Calculated properties

According to r2SCAN+rVV10, monoclinic NiN2Se2 (space group C2/m) has an effective mass of electrons in the layer plane of 0.54 mₑ, a DOS effective mass m_d* of the conduction band of 3.9 mₑ, an effective density of states in the conduction band at 300 K of 1.9e+20 cm^-3, an energy separation to the next conduction band of 0.49 eV, a m_h* of 0.79 mₑ and a hole mass m_h along the layers of 0.53 mₑ.